Computed values

Q: What does r2SCAN ΔSCF on r2SCAN+rVV10 geometries give for a surface Cu atom (bonded to 9 Cu, and to N of the adsorbate; 0.1 Å above the adsorbate-free surface's top heavy atom) beside reacted N2O (split into N2 (on Cu) and O (on Cu)) on bare (111)-oriented copper surface (coverage 1.14 × 10¹⁴ cm⁻²) (remark: other products may be lower)?
A: The Fermi-referenced Cu 2p3/2 XPS binding energy calibrated to a single measured peak is 932.84 eV, the Cu 2p3/2 relative binding energy (substrate line set to zero) is 0.04 eV, the initial-state contribution to the substrate-referenced copper 2p3/2 binding-energy shift is 0.05 eV and the relaxation contribution to the Cu 2p3/2 chemical shift with respect to the substrate peak is -0.01 eV.